Relaxed structures from a DFT study of interstitial As at the perfect screw dislocation in Si (Fd-3m)

They can include metastable forms and reference structures, such as a clean host or a free molecule. Learned potentials proposed many of the starting structures, and made any amorphous part.

The defect in the dipole's cell (AsSi576, charge +1), relaxed in r2SCAN:
577
Lattice="20.3435 -18.8596 1.9249 19.8426 18.8596 -1.9245 0 0 15.3992" pbc="T T T"
Si 28.889 9.807 -0.936
Si 13.277 8.984 -0.71
Si 26.655 9.068 -0.708
Si 13.273 6.624 -0.635
Si 15.501 9.775 -0.565
Si 24.413 13.008 -0.568
Si 17.759 5.877 -0.461
Si 24.435 5.923 -0.508
Si 19.972 9.037 -0.493
Si 22.193 9.842 -0.526
Si 15.504 12.132 -0.542
Si 22.19 12.2 -0.481
Si 17.723 12.932 -0.453
Si 19.978 6.682 -0.443
Si 22.235 2.763 -0.279
Si 17.787 3.523 -0.315
Si 17.708 15.286 -0.325
Si 19.919 16.103 -0.294
Si 15.731 0.364 -0.024
Si 22.299 0.411 -0.026
Si 39.063 0.379 0.02
Si 19.859 18.454 -0.039
Si 13.568 -0.454 0.051
Si 5.606 0.441 0.085
Si 24.598 -3.528 0.363
Si 13.501 -2.814 0.363
Si 5.491 2.786 0.361
Si 34.518 3.444 0.405
Si 26.809 -2.734 0.473
Si 32.299 2.609 0.531
Si 11.317 -3.705 0.648
Si 7.721 3.512 0.607
Si 11.305 -6.025 0.726
Si 7.711 5.887 0.698
Si 29.124 -6.683 0.803
Si 30.016 6.642 0.872
Si 30.019 9.01 0.94
Si 9.924 6.661 1.039
Si 9.921 9.027 0.95
Si 9.054 -6.691 1.055
Si 31.365 -5.979 1.084
Si 31.375 -3.639 1.055
Si 27.775 5.949 1.196
Si 12.149 9.789 1.171
Si 12.203 2.68 1.346
Si 27.761 3.608 1.265
Si 14.405 5.851 1.334
Si 25.542 9.851 1.254
Si 25.544 12.215 1.309
Si 6.766 -2.666 1.382
Si 16.628 6.648 1.436
Si 23.319 6.705 1.423
Si 16.624 9.005 1.378
Si 23.316 9.062 1.383
Si 18.846 9.805 1.429
Si 14.378 12.92 1.366
Si 4.549 -3.489 1.503
Si 33.566 -2.837 1.483
Si 14.422 3.491 1.489
Si 21.1 5.901 1.491
Si 18.841 12.159 1.466
Si 21.058 12.966 1.464
Si 10.287 -0.551 1.605
Si 18.911 2.733 1.644
Si 25.565 2.779 1.559
Si 21.123 3.545 1.629
Si 21.035 15.319 1.602
Si 33.458 -0.492 1.794
Si 23.391 -0.385 1.948
As 30.07 -0.307 1.904
Si 35.693 0.329 1.936
Si 2.205 0.417 1.911
Si 12.404 0.355 1.884
Si 18.98 0.382 1.915
Si 25.582 0.43 1.904
Si 16.775 -0.435 1.959
Si 6.685 -0.34 2.03
Si 19.155 -16.13 2.195
Si 21.368 -15.311 2.21
Si 21.274 -3.544 2.208
Si 16.826 -2.789 2.188
Si 23.49 -2.734 2.25
Si 21.345 -12.957 2.337
Si 19.082 -6.707 2.339
Si 21.301 -5.9 2.345
Si 14.615 -3.595 2.293
Si 35.642 2.676 2.284
Si 4.368 3.579 2.286
Si 16.875 -12.233 2.382
Si 23.563 -12.155 2.408
Si 16.869 -9.873 2.43
Si 23.557 -9.798 2.436
Si 19.091 -9.065 2.383
Si 14.627 -5.952 2.424
Si 14.652 -13.047 2.479
Si 25.765 -6.64 2.493
Si 27.94 -3.507 2.489
Si 10.154 -2.775 2.515
Si 12.41 -9.104 2.634
Si 25.776 -8.992 2.565
Si 12.412 -6.752 2.637
Si 31.146 3.433 2.594
Si 27.996 -5.869 2.664
Si 30.125 -2.67 2.731
Si 8.816 2.869 2.652
Si 31.15 5.816 2.728
Si 8.716 0.563 2.933
Si 28.89 9.819 2.913
Si 7.934 -5.87 3.044
Si 11.057 5.856 3.031
Si 32.495 -6.708 3.06
Si 13.274 9.009 3.133
Si 26.661 9.062 3.15
Si 7.948 -3.5 3.159
Si 28.889 2.905 3.173
Si 11.061 3.488 3.178
Si 13.279 6.644 3.215
Si 26.66 6.701 3.169
Si 24.436 5.924 3.345
Si 15.501 9.788 3.282
Si 22.19 9.836 3.319
Si 15.497 12.146 3.305
Si 24.409 12.999 3.269
Si 34.716 -3.582 3.412
Si 17.753 5.869 3.384
Si 19.973 6.676 3.402
Si 19.969 9.032 3.353
Si 22.188 12.194 3.363
Si 17.72 12.938 3.396
Si 36.932 -2.787 3.539
Si 3.4 -2.719 3.483
Si 15.561 2.698 3.471
Si 17.776 3.512 3.528
Si 24.452 3.568 3.482
Si 17.703 15.293 3.526
Si 28.748 0.618 3.588
Si 22.241 2.761 3.576
Si 19.914 16.106 3.559
Si 3.252 -0.378 3.821
Si 36.89 -0.437 3.801
Si 15.601 0.355 3.831
Si 22.295 0.41 3.843
Si 39.096 0.383 3.844
Si 19.855 18.456 3.831
Si 13.377 -0.461 3.931
Si 20.102 -0.408 3.861
Si 26.667 -0.374 3.908
Si 32.512 0.318 3.909
Si 5.415 0.438 3.898
Si 22.502 -16.093 4.105
Si 17.945 -3.576 4.126
Si 20.155 -2.761 4.104
Si 18.02 -15.358 4.155
Si 24.624 -3.505 4.238
Si 13.487 -2.807 4.21
Si 5.479 2.797 4.21
Si 18 -13.001 4.286
Si 24.693 -12.926 4.334
Si 20.222 -12.189 4.272
Si 20.213 -9.832 4.31
Si 22.436 -9.026 4.348
Si 15.749 -6.736 4.336
Si 22.426 -6.668 4.296
Si 17.966 -5.932 4.257
Si 34.518 3.461 4.287
Si 15.751 -9.095 4.371
Si 24.649 -5.864 4.386
Si 26.851 -2.705 4.357
Si 13.533 -12.263 4.452
Si 26.916 -12.137 4.5
Si 13.533 -9.904 4.513
Si 26.916 -9.777 4.507
Si 11.257 -3.531 4.461
Si 32.264 2.675 4.471
Si 7.663 3.691 4.49
Si 29.14 -6.637 4.648
Si 11.263 -5.907 4.56
Si 7.674 6.012 4.561
Si 29.146 -9.008 4.74
Si 30.01 6.645 4.715
Si 31.34 -3.396 4.845
Si 9.927 9.048 4.792
Si 30.017 9.01 4.779
Si 9.049 -6.675 4.909
Si 31.351 -5.809 4.884
Si 9.924 6.684 4.879
Si 30.5 0.249 5.007
Si 12.142 9.845 4.995
Si 27.78 5.923 5.08
Si 25.529 9.867 5.095
Si 6.775 -2.697 5.201
Si 12.212 2.649 5.222
Si 27.776 3.565 5.2
Si 14.406 5.836 5.176
Si 16.624 9.003 5.222
Si 23.311 9.064 5.23
Si 25.53 12.222 5.156
Si 14.371 12.941 5.211
Si 4.554 -3.504 5.339
Si 33.592 -2.745 5.316
Si 14.43 3.472 5.34
Si 21.093 5.904 5.337
Si 16.628 6.643 5.282
Si 23.311 6.707 5.27
Si 18.848 9.804 5.275
Si 18.845 12.161 5.311
Si 21.065 12.969 5.31
Si 25.558 2.788 5.425
Si 21.046 15.326 5.446
Si 8.694 0.534 5.452
Si 18.903 2.734 5.488
Si 21.114 3.549 5.475
Si 6.577 -0.372 5.733
Si 18.966 0.382 5.734
Si 16.776 -0.438 5.757
Si 23.39 -0.381 5.814
Si 33.713 -0.404 5.759
Si 2.214 0.415 5.806
Si 25.584 0.447 5.785
Si 35.877 0.381 5.797
Si 12.298 0.323 5.876
Si 19.172 -16.127 6.033
Si 16.82 -2.789 6.026
Si 21.383 -15.314 6.052
Si 14.611 -3.598 6.136
Si 21.275 -3.541 6.063
Si 23.49 -2.727 6.112
Si 35.7 2.716 6.138
Si 4.364 3.574 6.14
Si 21.357 -12.958 6.183
Si 16.877 -12.228 6.237
Si 19.091 -9.061 6.236
Si 19.082 -6.704 6.193
Si 21.301 -5.897 6.199
Si 14.649 -13.031 6.345
Si 23.576 -12.153 6.256
Si 16.869 -9.867 6.283
Si 23.567 -9.797 6.285
Si 25.787 -6.646 6.347
Si 14.627 -5.954 6.264
Si 25.795 -9.01 6.412
Si 12.405 -6.738 6.438
Si 28.007 -3.484 6.393
Si 8.824 2.759 6.357
Si 12.404 -9.096 6.455
Si 28.015 -5.854 6.523
Si 10.162 -2.885 6.506
Si 31.097 3.483 6.513
Si 31.124 5.856 6.589
Si 30.263 -2.817 6.836
Si 10.266 -0.578 6.782
Si 28.887 9.815 6.757
Si 32.475 -6.632 6.882
Si 7.917 -5.866 6.899
Si 11.041 5.855 6.868
Si 13.271 9.001 6.949
Si 7.916 -3.5 7.036
Si 11.031 3.485 6.997
Si 13.272 6.636 7.04
Si 26.634 6.751 6.998
Si 26.647 9.093 6.988
Si 28.884 2.775 7.138
Si 15.497 9.783 7.122
Si 15.497 12.142 7.144
Si 24.413 13.006 7.128
Si 30.469 -0.513 7.185
Si 17.759 5.877 7.234
Si 24.426 5.934 7.193
Si 19.971 9.038 7.204
Si 22.193 9.843 7.169
Si 22.189 12.201 7.215
Si 17.72 12.934 7.239
Si 34.703 -3.563 7.256
Si 3.42 -2.721 7.325
Si 15.578 2.705 7.327
Si 24.435 3.581 7.337
Si 19.978 6.682 7.253
Si 36.926 -2.778 7.388
Si 22.224 2.767 7.424
Si 17.786 3.523 7.381
Si 17.705 15.288 7.369
Si 19.918 16.102 7.402
Si 13.568 -0.454 7.747
Si 3.383 -0.378 7.682
Si 20.048 -0.407 7.706
Si 36.928 -0.434 7.692
Si 15.731 0.363 7.67
Si 22.242 0.416 7.68
Si 32.557 0.369 7.734
Si 39.105 0.39 7.712
Si 19.874 18.453 7.663
Si 26.647 -0.379 7.769
Si 5.605 0.44 7.781
Si 22.497 -16.092 7.964
Si 18.063 -15.33 7.995
Si 17.934 -3.569 7.974
Si 20.144 -2.758 7.951
Si 18.021 -12.98 8.133
Si 20.238 -12.177 8.116
Si 22.431 -6.667 8.144
Si 17.958 -5.926 8.107
Si 24.629 -3.512 8.088
Si 13.5 -2.813 8.06
Si 5.49 2.784 8.058
Si 34.55 3.495 8.118
Si 24.693 -12.93 8.192
Si 20.223 -9.824 8.157
Si 15.747 -9.087 8.222
Si 22.444 -9.022 8.195
Si 15.74 -6.729 8.187
Si 24.653 -5.867 8.232
Si 26.849 -2.704 8.23
Si 28.717 0.6 8.17
Si 13.52 -12.237 8.309
Si 11.317 -3.704 8.345
Si 32.334 2.687 8.276
Si 7.721 3.508 8.304
Si 26.908 -12.128 8.397
Si 13.519 -9.871 8.36
Si 26.909 -9.777 8.385
Si 11.304 -6.023 8.423
Si 7.711 5.882 8.395
Si 29.146 -6.664 8.51
Si 29.144 -9.029 8.595
Si 30.005 6.678 8.578
Si 9.925 9.015 8.645
Si 30.017 9.035 8.637
Si 9.925 6.652 8.735
Si 9.053 -6.686 8.75
Si 31.372 -5.909 8.814
Si 31.39 -3.548 8.857
Si 27.75 6.025 8.903
Si 12.163 9.752 8.851
Si 12.202 2.681 9.043
Si 27.733 3.711 9.004
Si 14.403 5.854 9.018
Si 25.538 9.861 8.958
Si 25.542 12.221 9.01
Si 6.765 -2.667 9.081
Si 16.627 6.649 9.129
Si 23.313 6.714 9.125
Si 16.62 9.007 9.069
Si 23.312 9.07 9.083
Si 18.844 9.805 9.125
Si 14.387 12.903 9.068
Si 4.547 -3.49 9.2
Si 33.612 -2.797 9.205
Si 14.421 3.494 9.18
Si 21.095 5.907 9.192
Si 18.838 12.16 9.162
Si 21.057 12.964 9.162
Si 10.288 -0.551 9.303
Si 18.905 2.737 9.345
Si 25.555 2.796 9.265
Si 21.115 3.552 9.332
Si 21.031 15.318 9.301
Si 33.636 -0.46 9.595
Si 23.32 -0.383 9.643
Si 2.215 0.414 9.611
Si 12.406 0.356 9.582
Si 18.962 0.387 9.619
Si 25.486 0.437 9.599
Si 35.816 0.369 9.642
Si 16.763 -0.432 9.661
Si 6.681 -0.342 9.729
Si 19.175 -16.12 9.89
Si 21.383 -15.304 9.906
Si 21.269 -3.543 9.907
Si 16.822 -2.786 9.886
Si 21.354 -12.95 10.035
Si 19.084 -6.701 10.038
Si 21.302 -5.896 10.044
Si 14.612 -3.592 9.991
Si 23.479 -2.726 9.952
Si 35.684 2.71 9.985
Si 4.367 3.572 9.986
Si 16.892 -12.212 10.083
Si 23.571 -12.149 10.106
Si 16.877 -9.857 10.13
Si 23.565 -9.792 10.135
Si 19.098 -9.056 10.082
Si 14.627 -5.946 10.123
Si 14.669 -13.009 10.185
Si 25.786 -6.631 10.199
Si 28.032 -3.495 10.249
Si 10.155 -2.774 10.213
Si 12.411 -9.092 10.333
Si 25.785 -8.986 10.266
Si 12.413 -6.744 10.335
Si 31.159 3.507 10.304
Si 28.022 -5.863 10.373
Si 8.813 2.866 10.352
Si 31.153 5.866 10.425
Si 8.714 0.56 10.632
Si 28.748 0.615 10.603
Si 28.889 9.83 10.617
Si 32.52 -6.762 10.742
Si 7.934 -5.867 10.743
Si 11.057 5.849 10.73
Si 30.269 -2.792 10.772
Si 28.907 2.913 10.845
Si 13.283 8.981 10.826
Si 7.948 -3.498 10.858
Si 11.06 3.483 10.878
Si 13.284 6.626 10.909
Si 26.649 6.729 10.886
Si 26.656 9.083 10.861
Si 24.43 5.936 11.048
Si 15.505 9.774 10.982
Si 22.188 9.838 11.021
Si 15.505 12.129 11.006
Si 24.408 12.998 10.974
Si 34.732 -3.605 11.119
Si 17.75 5.872 11.084
Si 19.97 6.679 11.104
Si 19.965 9.034 11.054
Si 22.186 12.194 11.065
Si 17.722 12.933 11.097
Si 36.942 -2.791 11.24
Si 3.398 -2.723 11.183
Si 15.556 2.706 11.171
Si 17.773 3.516 11.23
Si 24.444 3.582 11.184
Si 17.704 15.288 11.231
Si 22.234 2.768 11.277
Si 19.914 16.103 11.263
Si 3.25 -0.383 11.528
Si 36.934 -0.441 11.518
Si 26.741 -0.332 11.483
Si 15.598 0.362 11.536
Si 22.268 0.418 11.548
Si 32.563 0.371 11.548
Si 19.853 18.452 11.549
Si 30.449 -0.58 11.643
Si 13.376 -0.458 11.634
Si 20.083 -0.404 11.566
Si 5.413 0.432 11.602
Si 39.125 0.383 11.553
Si 22.503 -16.096 11.806
Si 17.94 -3.572 11.824
Si 20.147 -2.757 11.8
Si 18.053 -15.338 11.85
Si 24.631 -3.493 11.929
Si 13.488 -2.804 11.911
Si 5.475 2.791 11.912
Si 18.017 -12.983 11.986
Si 24.689 -12.935 12.033
Si 20.235 -12.178 11.971
Si 20.221 -9.822 12.009
Si 22.443 -9.02 12.046
Si 15.751 -6.727 12.035
Si 22.432 -6.662 11.992
Si 17.967 -5.926 11.956
Si 26.852 -2.671 12.038
Si 34.539 3.489 11.97
Si 15.757 -9.083 12.071
Si 24.654 -5.855 12.08
Si 32.321 2.682 12.113
Si 13.543 -12.234 12.155
Si 26.911 -12.155 12.199
Si 13.539 -9.884 12.213
Si 26.908 -9.801 12.205
Si 11.258 -3.528 12.161
Si 7.658 3.682 12.192
Si 11.265 -5.903 12.261
Si 7.668 6 12.262
Si 29.137 -9.051 12.44
Si 29.142 -6.695 12.355
Si 30.015 6.658 12.416
Si 9.925 9.022 12.498
Si 30.018 9.019 12.482
Si 9.049 -6.667 12.611
Si 31.402 -6.042 12.639
Si 31.428 -3.728 12.643
Si 9.919 6.665 12.582
Si 12.162 9.752 12.721
Si 27.794 5.907 12.765
Si 25.529 9.868 12.809
Si 6.775 -2.699 12.902
Si 12.211 2.65 12.925
Si 27.801 3.541 12.868
Si 14.404 5.839 12.885
Si 16.624 8.999 12.927
Si 23.309 9.065 12.934
Si 25.531 12.222 12.865
Si 14.382 12.902 12.922
Si 4.553 -3.505 13.042
Si 33.6 -2.822 13.034
Si 14.428 3.475 13.045
Si 21.092 5.906 13.041
Si 16.627 6.641 12.987
Si 23.31 6.708 12.976
Si 18.847 9.804 12.979
Si 18.845 12.16 13.015
Si 21.065 12.969 13.014
Si 25.573 2.791 13.109
Si 21.046 15.325 13.15
Si 8.694 0.532 13.153
Si 18.902 2.737 13.19
Si 21.113 3.551 13.178
Si 33.677 -0.469 13.399
Si 6.577 -0.374 13.436
Si 18.97 0.386 13.447
Si 25.638 0.447 13.404
Si 16.778 -0.433 13.465
Si 23.427 -0.376 13.476
Si 2.212 0.411 13.517
Si 35.842 0.352 13.478
Si 12.298 0.324 13.579
Si 19.178 -16.128 13.737
Si 16.821 -2.784 13.728
Si 21.386 -15.316 13.754
Si 14.612 -3.595 13.838
Si 21.269 -3.537 13.754
Si 23.479 -2.722 13.792
Si 35.684 2.69 13.824
Si 4.36 3.57 13.843
Si 21.356 -12.961 13.885
Si 16.888 -12.213 13.935
Si 19.097 -9.054 13.934
Si 19.085 -6.699 13.89
Si 21.303 -5.893 13.894
Si 14.668 -13.015 14.039
Si 23.574 -12.16 13.956
Si 16.877 -9.857 13.982
Si 23.561 -9.805 13.984
Si 25.775 -6.667 14.038
Si 14.629 -5.95 13.965
Si 30.415 -0.646 14.049
Si 25.787 -9.026 14.108
Si 12.406 -6.733 14.139
Si 27.994 -3.525 14.056
Si 8.823 2.756 14.06
Si 12.406 -9.09 14.157
Si 27.999 -5.887 14.208
Si 10.163 -2.885 14.208
Si 31.135 3.472 14.156
Si 31.137 5.842 14.274
Si 30.261 -2.93 14.461
Si 10.267 -0.579 14.484
Si 32.516 -6.765 14.618
Si 7.917 -5.867 14.604
Si 11.04 5.852 14.575
Si 7.917 -3.5 14.738
Si 11.029 3.482 14.702
Si 26.652 6.717 14.699
Si 28.935 2.724 14.771
Si 34.714 -3.604 14.962
Si 3.42 -2.721 15.028
Si 15.577 2.707 15.032
Si 24.446 3.568 15.027
Si 36.923 -2.793 15.098
Si 32.35 0.284 15.25
Si 28.81 0.389 15.305
Si 3.384 -0.378 15.388
Si 20.087 -0.405 15.406
Si 26.653 -0.406 15.417
Si 36.872 -0.446 15.395
Si 22.492 -16.095 15.67
Si 18.048 -15.346 15.695
Si 17.939 -3.567 15.674
Si 20.151 -2.757 15.651
Si 18.013 -12.993 15.833
Si 20.23 -12.186 15.817
Si 22.421 -6.677 15.84
Si 17.961 -5.924 15.807
Si 24.688 -12.935 15.894
Si 20.217 -9.832 15.857
Si 15.749 -9.087 15.922
Si 22.436 -9.031 15.894
Si 15.742 -6.729 15.887
Si 24.64 -5.881 15.92
Si 13.527 -12.239 16.003
Si 26.902 -12.136 16.098
Si 13.522 -9.874 16.06
Si 26.9 -9.788 16.084
Si 29.133 -9.043 16.294
